DFT results

crystal & case & method & formation energy E_f of the defect with charge +1 for a Fermi level at the top of the valence band [eV] & formation energy E_f of the defect with charge 0 for a Fermi level at the top of the valence band [eV] \\
\hline
brookite titanium(IV) oxide & substitutional silicon on the titanium site, under the most favorable growth conditions for the defect & r2SCAN with HSE06 band edges & 0.47 & 1.15 \\